Calculated properties

DFT (PBEsol) gives Ru on Ir's site at the 1/2⟨110⟩ 60° dislocation in Ir (Fm-3m) (Burgers vector 1/2⟨110⟩, line along ⟨110⟩, glide plane (111), one defect per 8.1 Å of line) a lowest-energy site to core center distance of 4.2 angstrom. r2SCAN meta-GGA predicts that an H atom (neighbours Zn at 1.57 Å (which has 3 O), In at 1.91 Å (6 O), Zn at 2.12 Å (4 O); nearest O at 2.28 and 2.47 Å) at interstitial H (charge -1; as H on metal; nearest metals Zn at 1.6 Å, In at 1.9 Å, Zn at 2.1 Å, Zn at 2.6 Å and Zn at 3.2 Å) in amorphous In-Zn-O with In:Zn = 1:2 (remark: such values missed their lab check, which had only other elements; a learned potential made the glass; usually not the lowest form at this charge) has a NQCC C_Q for ²H of 0.084 MHz and a η_Q of 0.19. r2SCAN+rVV10 gives a loss peak (mostly the O-H stretch of hydrogen-bonded OH bonded to two Al) in the infrared difference spectrum (after less before, reacting groups only, field normal to the surface, 20 cm-1 line width) of the step O-H* + (O)2HfCl2* → (O)3HfCl* + HCl (earlier: HfCl4 binds at O-H and loses Cl as HCl, then the grafted group loses Cl as HCl to another O-H) on hydroxyl-covered (0001) face of alpha-Al2O3 with 15.3 bridged OH groups/nm² (1.4 nm² cell) (remark: not checked against measurements; the product may have lower forms) a loss of infrared intensity per cell, expressed as that of a single line of equal height of 74 km/mol. RPBE//rev-vdW-DF2 predicts that the reaction NH2* + O* → NH* + OH* on Al-terminated NiAl(100) (remark: not checked against measurements) has a reaction energy with each species adsorbed separately of 0.81 eV. r2SCAN ΔSCF on HSE06 geometries predicts that a Ge atom (bonded to 2 Si at 2.40 to 2.41 Å and 1 Ge at 2.58 Å; 2.0 Å from the defect's centre; 8.1 Å into the Si0.75Ge0.25 from the other interface) at a Si vacancy (charge 0; 8.9 Å into the Si0.75Ge0.25 from the interface) in a stack of SiO2 on Si0.75Ge0.25(001) strained to Si (remark: atoms' shifts narrowly missed their lab check; one small model of the interface; the alloy is an ordered stand-in) has a Ge 2p XPS chemical shift relative to the average binding energy inside defect-free Si0.75Ge0.25 of -0.05 eV. r2SCAN meta-GGA predicts that an O atom (bonded to 1 In and 3 Zn at 1.99 to 2.15 Å) in amorphous In-Zn-O with In:Zn = 1:5 (defect-free, quenched sample 4) (remark: such values missed their lab check; a learned potential made the glass) has a NQCC C_Q for ¹⁷O of -1.82 MHz and a η_Q of 0.10. G0W0@ωB97X-D3(BJ)//ωB97X-D3(BJ) predicts that gaseous Mn(CF3)(CO)4 (name: tetracarbonyl(trifluoromethyl)manganese) (remark: not checked against measurements) has a BE of occupied level 1 (levels counted from the highest, degeneracies grouped) of 9.0 eV, a BE of occupied level 2 (levels counted from the highest, degeneracies grouped) of 9.2 eV, a BE of occupied level 3 (levels counted from the highest, degeneracies grouped) of 10.6 eV, a BE of occupied level 4 (levels counted from the highest, degeneracies grouped) of 14.7 eV, a BE of occupied level 5 (levels counted from the highest, degeneracies grouped) of 14.8 eV and a BE of occupied level 6 (levels counted from the highest, degeneracies grouped) of 15.2 eV. PBEsol on r2SCAN geometries predicts that Pd migration by the vacancy mechanism in HfN (Fm-3m) (on Hf's site, paired with a vacancy of Hf, rich limits set by the pure elements or spontaneous vacancies, ignoring other compounds) (remark: the same calculation in r2SCAN missed its lab check; diffusion in real samples may be far faster) has a Hf-rich activation energy for diffusion via equilibrium vacancies of 4.94 eV and a N-rich activation energy for diffusion via equilibrium vacancies of 3.04 eV. r2SCAN meta-GGA gives an Al-for-Hf substitution in ordered Hf0.5Zr0.5O2 (Pc, #7) (net spin 1 μB at charge 0 and 0 μB at charge -1) (remark: the same atoms are lower as another defect; from an extrapolated curve; such barriers missed their lab check, and real ones can be far lower) an E_b (Marcus), electron capture, q = 0 of 1.94 eV. r2SCAN meta-GGA predicts that NbSi2 (P6222) (C40 structure, in shear on (0001) along [-12-10], other stresses relaxed) has an energy increase ΔE relative to the unsheared crystal at 21% shear strain of 259.2 meV per atom, an energy increase ΔE relative to the unsheared crystal at 21.4% shear strain of 268.4 meV per atom, an energy increase ΔE relative to the unsheared crystal at 21.9% shear strain of 277.4 meV per atom, an energy increase ΔE relative to the unsheared crystal at 22.3% shear strain of 286.4 meV per atom, an energy increase ΔE relative to the unsheared crystal at 22.8% shear strain of 294.3 meV per atom and an energy increase ΔE relative to the unsheared crystal at 24.5% shear strain of 300.0 meV per atom. r2SCAN meta-GGA predicts that a Zn atom (bonded to 4 O; 3.58 Å from the defect) at interstitial H (charge -1; as H on metal; nearest metals Zn at 1.6 Å, Ga at 1.9 Å, Ga at 2.9 Å, Ga at 2.9 Å and Ga at 3.0 Å) in amorphous Ga-Zn-O with Ga:Zn = 2:1 (remark: such values missed their lab check; a learned potential made the glass; usually not the lowest form at this charge) has a C_Q(⁶⁷Zn) of 32.7 MHz and a η_Q of 0.19. r2SCAN+rVV10 predicts that a freestanding AlN thin film with (0001) orientation and 7 cation layers derived from the wurtzite structure (P63mc) (2×2 cell, with 3 × (OH⁻ added on the positive face and H⁺ added on the negative face), doped with 1 Y for Al per 33 Å² cell, dopants in the outermost cation layer at the polarization's positive face) (remark: not checked against measurements; includes a lasting rearrangement of the host; sensitive to the arrangement of H; the k-mesh can miss a band edge) has an IP of the P+ surface of 5.27 eV, an ionisation energy at the polarisation's negative face of 3.53 eV, an electron affinity (positive polarization face) of 2.53 eV, an electron affinity (EA) on the face with negative polarisation charge of 0.79 eV and a computed energy gap (counting any surface states) of 2.74 eV. HSE06 hybrid DFT gives C on Ga's site with added H near the interface of Al2O3 on cation-terminated In0.5Ga0.5As(001) (2.9 Å into the In0.5Ga0.5As from interface 1, the upper cation-terminated (001) face of In0.5Ga0.5As against Al2O3) (remark: one site in one model; this method missed its lab check) an a_iso (75As, atom with the most spin, q = -1) of 685.5 MHz. collision-limit rate theory on ωB97M-V//ωB97X-D3(BJ) gives the gas-phase reaction of InF3 with (CH3)2NNH2 to form In(CH3N(CH3)NH)F2 by proton transfer and HF elimination (remark: this method missed its lab check on rates; no saddle was found, and the real rate may be far lower; the pair may be trapped as a complex) a base-10 logarithm of an upper bound on the probability of reaction per collision (100 °C, high-pressure limit) of -2.9, a base-10 logarithm of an upper bound on the probability of reaction per collision (200 °C, high-pressure limit) of -2.6, a base-10 logarithm of an upper bound on the probability of reaction per collision (300 °C, high-pressure limit) of -2.3 and a base-10 logarithm of an upper bound on the probability of reaction per collision (400 °C, high-pressure limit) of -2.2. RPBE predicts that O diffusion along the Σ11 (113)[1-10] symmetric tilt grain boundary in fcc Al (remark: the same calculation in r2SCAN missed its lab check) has a segregation energy relative to the most stable site in bulk Al (negative = favourable) of -0.09 eV. r2SCAN on r2SCAN+rVV10 geometries predicts that a surface W atom (bonded to 10 W, and to C and Al of the adsorbate; 0.1 Å above the adsorbate-free surface's top heavy atom; one of 2 alike) beside intact adsorbed AlEt3 on bare W(110) (coverage 0.88 per nm²) (remark: at best metastable, as a reacted form is lower) has a W Bader charge (ground state) of -0.08 e, a q_Bader(W) with the core hole (hole charge included) of -0.70 e and a range (max − min) of W 4f7/2 shifts over like atoms in the initial-state approximation of 0.13 eV. optB88-vdW on rev-vdW-DF2 geometries predicts that an ordered monolayer of the thiol C8H18S (R-SH → RS* + ½ H2, R = octyl) on bare Cu(110) (3.72 molecules per nm², 1 per cell) (remark: not checked against measurements; noisy by about 0.05 eV) has a bare-surface work function Φ_0 of 4.75 eV. HSE06 on r2SCAN geometries predicts that the nearest metal to an H on metal at an O vacancy holding one H (charge +1) in a-In–Ga–Zn–O with cation ratio In:Ga:Zn = 10:1:1 (remark: such values missed their lab check, which had only other elements; a learned potential made the glass) has a ¹¹⁵In C_Q magnitude (mean of 15 In sites) of 205 MHz, a minimum magnitude of the ¹¹⁵In quadrupolar coupling constant C_Q over 15 In sites of 68 MHz, a ¹¹⁵In C_Q magnitude (max. of 15 In sites) of 422 MHz, a ¹¹⁵In C_Q magnitude std. dev. (1σ, 15 In sites) of 101 MHz and a mean magnitude of the nuclear quadrupole coupling constant C_Q of ¹¹⁵In over the 10 sites bonded to 4 O and 1 H of 211 MHz. PBEsol on rescaled r2SCAN geometries gives a free-standing 0.64 nm thick (010) film of Cu3Al (Pmmn) (with the a axis shorter than b, 5 atomic layers, both faces Al/Cu-terminated, 300 K, current along [100]) (remark: not checked against measurements) a ballistic conductance per unit width G/W of 9.47 G₀/nm, a ballistic electrical conductance divided by cross-section area of 1.14 ×10¹⁵ S/m², a ballistic conductance per unit area relative to bulk of 1.08 and a conductivity normalised by its bulk value at the same constant τ of 0.906. r2SCAN meta-GGA predicts that a complex of a Hf-for-Al substitution and an Al monovacancy in rhombohedral perovskite lanthanum aluminate (charge -2, atom: Hf with 6 O at 1.96 to 2.03 Å, part of the defect) has a net Bader charge on Hf in the ground state of 2.49 e. r2SCAN meta-GGA gives an O atom (bonded to 1 Ga and 2 Zn at 1.82 to 1.93 Å) in amorphous Ga-Zn-O with Ga:Zn = 1:2 (defect-free, quenched sample 6) (remark: such values missed their lab check; a learned potential made the glass; the sign means little, as η is near 1) a NQCC C_Q for ¹⁷O of 4.71 MHz and a η_Q of 0.93. r2SCAN+rVV10 on rescaled rev-vdW-DF2 geometries gives chemisorbed N on ferromagnetic Ni(111) (2.1 N atoms/nm², most stable site) (remark: the same calculation in rev-vdW-DF2 missed its lab check on pure metals) an energy change on dissociating gaseous NH3 into one N adatom and 3/2 H2(g) (negative if energy is released) of 0.80 eV. r2SCAN meta-GGA gives La_i in amorphous MoN (relaxed from the largest voids, mean over sites) (remark: this method missed its lab check; a learned potential made the glass; an estimate, as the glass settled further at some sites; some hops end in hardly any well; single hops understate the barrier to diffusion) an E_sol(TS) of the lowest-barrier hop, ref. bulk La of 0.64 eV. r2SCAN meta-GGA predicts that an N vacancy in the near-interface region of SiO2 on polar-face Al0.25Ga0.75N (3.2 Å into the Al0.25Ga0.75N from interface 2, the N face, (000-1), of Al0.25Ga0.75N against SiO2, at a site bonded to 2 Al + 2 Ga, Fermi level at the VBM of Al0.25Ga0.75N, against N2 molecules) (remark: one site in one model; includes a wider rearrangement of the stack; not converged with the cell's size; not checked against measurements) has a defect formation energy E_f for q = +1 of 1.77 eV and a defect formation energy E_f for q = 0 of 4.75 eV.